At the r²SCAN level, a (20$\bar{1}$)-oriented Al$_3$Pd$_4$La$_2$ surface (space group C2/m, #12) (remark: perhaps lowered by a distortion) shows a surface energy of 1.17 J/m².

At the vdW-DF-cx level, a (021)-oriented TaTe$_5$ surface (space group Cmcm, #63) shows a surface energy of 0.26 J/m².